r2SCAN+rVV10 run on SnAuF3 (space group I4/mmm) finished: computed band gap = 0.45 eV
HSE run on ZrCrCuS4 (space group P4122) finished: computed band gap = 1.11 eV
HSE run on Sr2TaMoO6 (space group I4/m) finished: computed band gap = 1.74 eV
r²SCAN run on In2Sc3N5 (space group P-3m1) finished: computed band gap = 0.59 eV
r²SCAN run on HfSi2N4 (space group Cc) finished: computed band gap = 3.48 eV
r²SCAN run on Sr4Fe6PoO12Te (space group I4mm) finished: computed band gap = 1.42 eV
r²SCAN run on ZrY2CaO6 (space group R3) finished: computed band gap = 5.05 eV
r2SCANh run on Li3Mo4O5N3 (space group P1), no spin finished: computed band gap = 0.97 eV